Calculated properties

According to DD-PBE0 on HSE06 geometries, a C dopant on an O site paired with a Cl dopant on an O site in monoclinic zirconium dioxide (P2_1/c) (charge 0, spin 1/2, on the O site with 4 Zr at a mean 2.21 Å and the O site with 3 Zr at a mean 2.09 Å, about C1 symmetry, nucleus: O with 3 Zr at 2.04 to 2.18 Å, 4.27 Å from the atom with the most spin) (remark: this charge is never the stable one; the sign means little, as η is near 1) has a ¹⁷O NQCC of 0.48 MHz. At the PBEsol on HSE06 geometries level, a S dopant on an O site in zinc(II) oxide (ZnO) (charge +1, spin 1/2, about C1 symmetry, nucleus: O with 4 Zn at 1.94 to 1.99 Å, 3.28 Å from the atom with the most spin) (remark: this charge is never the stable one; not fully relaxed; probably depends on the cell's size; sensitive to the k-mesh; the sign means little, as η is near 1) shows a ¹⁷O NQCC of 0.95 MHz. At the r2SCAN on HSE06 geometries level, Al on Hf's site next to N on O's site in HfO2 (Pca21) (charge +1, spin 1/2, on the O site with 3 Hf at a mean 2.10 Å, about C1 symmetry, nucleus: O with 1 N at 1.41 Å and 2 Hf at 2.15 to 2.27 Å, 1.41 Å from the atom with the most spin) (remark: the electron may be partly the host's own) shows a ¹⁷O NQCC of -11.8 MHz and an integrated spin magnetization in the atom's Voronoi volume of 0.099 electrons. According to r2SCAN on HSE06 geometries, F on O's site next to Sr on La's site in hexagonal La2O3 (P-3m1) (charge +1, spin 1/2, on the O site with 6 La at a mean 2.73 Å, about C1 symmetry, nucleus: O with 5 La at 2.79 to 2.83 Å, 1 Sr at 2.83 Å and 6 O at 2.98 to 3.19 Å, with the most spin) (remark: a lower, rearranged state exists) has a ¹⁷O NQCC of -12.7 MHz and an integrated spin magnetization in the atom's Voronoi volume of 0.703 electrons. According to r2SCAN on HSE06 geometries, Ag on Al's site in alpha-Al2O3 (R-3c) (charge 0, spin 1, about C3 symmetry, nucleus: O with 3 Al at 1.82 to 1.95 Å and 1 Ag at 2.04 Å, 2.04 Å from the atom with the most spin, mean of 3 alike) has a ¹⁷O NQCC of -3.24 MHz and an integrated spin magnetization in the atom's Voronoi volume of 0.179 electrons. At the r2SCAN on HSE06 geometries level, a B dopant on a Si site paired with an interstitial Li atom in quartz (silicon dioxide) (P3_221) (charge +1, spin 1/2, about C1 symmetry, nucleus: O with 2 Si at 1.60 to 1.62 Å, 2.61 Å from the atom with the most spin) shows a ¹⁷O NQCC of -4.88 MHz and an integrated spin magnetization in the atom's Voronoi volume of 0.027 electrons. At the r2SCAN on HSE06 geometries level, Al on Mg's site next to Ti on Mg's site in MgO (Fm-3m) (charge +1, spin 1, about C2v symmetry, nucleus: O with 1 Al at 1.96 Å and 5 Mg at 2.10 to 2.25 Å, 4.59 Å from the atom with the most spin, mean of 2 alike) shows a ¹⁷O NQCC of -1.60 MHz and an integrated spin magnetization in the atom's Voronoi volume of 0.001 electrons. At the HSE06 level, a La dopant on a Zr site paired with a Ti dopant on a Hf site in HZO (HfZrO4) (Pc) (polar orthorhombic phase, Hf and Zr in alternate (001) planes, charge 0, spin 1/2, about C1 symmetry, nucleus: O with 2 Zr at 2.05 to 2.18 Å and 1 Hf at 2.11 Å, 2.62 Å from the atom with the most spin) (remark: a lower, rearranged state exists; the sign means little, as η is near 1) shows a ¹⁷O NQCC of 1.13 MHz and a quadrupolar asymmetry parameter η_Q of 0.92. At the r2SCAN on HSE06 geometries level, a Cr dopant on a Ti site in anatase (titania) (charge +2, spin 1, about Cs symmetry, nucleus: O with 1 Cr at 1.78 Å and 2 Ti at 2.02 Å, 1.78 Å from the atom with the most spin) (remark: a lower, rearranged state exists; the ground state is unsure) shows a ¹⁷O NQCC of -1.94 MHz and an integrated spin magnetization in the atom's Voronoi volume of -0.023 electrons. According to HSE06, a Cr dopant on a Sn site in rutile stannic oxide (P4_2/mnm) (charge +2, spin 1, about C2v symmetry, nucleus: O with 1 Cr at 1.88 Å and 2 Sn at 2.13 to 2.16 Å, 1.88 Å from the atom with the most spin, mean of 4 alike) (remark: the sign means little, as η is near 1) has a ¹⁷O NQCC of 4.14 MHz and a quadrupolar asymmetry parameter η_Q of 0.90. At the DD-PBE0 on HSE06 geometries level, F on O's site next to interstitial H in ZrSiO4 (I41/amd) (charge -1, spin 1/2, about C1 symmetry, nucleus: O with 1 Si at 1.61 Å and 2 Zr at 2.20 to 2.23 Å, 2.23 Å from the atom with the most spin) (remark: the sign means little, as η is near 1) shows a ¹⁷O NQCC of -2.68 MHz. According to r2SCAN on HSE06 geometries, a Fe dopant on a Ga site paired with a S dopant on an O site in β-gallium(III) oxide (C2/m) (charge +2, spin 5/2, on the O site with 3 Ga at a mean 1.91 Å and the Ga site with 6 O at a mean 2.00 Å, about C1 symmetry, nucleus: O with 2 Ga at 1.84 to 1.96 Å and 1 Fe at 1.94 Å, 1.94 Å from the atom with the most spin) has a ¹⁷O NQCC of 4.27 MHz and an integrated spin magnetization in the atom's Voronoi volume of 0.164 electrons. At the r2SCAN on HSE06 geometries level, an Al dopant on a Ge site paired with the O vacancy in α-quartz germania (charge 0, spin 1/2, about C1 symmetry, nucleus: O with 2 Ge at 1.74 to 1.76 Å, 1.76 Å from the atom with the most spin) shows a ¹⁷O NQCC of -7.56 MHz and an integrated spin magnetization in the atom's Voronoi volume of 0.077 electrons. According to HSE06, Fe on Hf's site in HfSiO4 (I41/amd) (charge 0, spin 3, about C1 symmetry, nucleus: O with 1 Si at 1.63 Å, 1 Fe at 2.11 Å and 1 Hf at 2.26 Å, 2.11 Å from the atom with the most spin) (remark: the ground state is unsure; the sign means little, as η is near 1) has a ¹⁷O NQCC of 3.32 MHz and a quadrupolar asymmetry parameter η_Q of 0.99.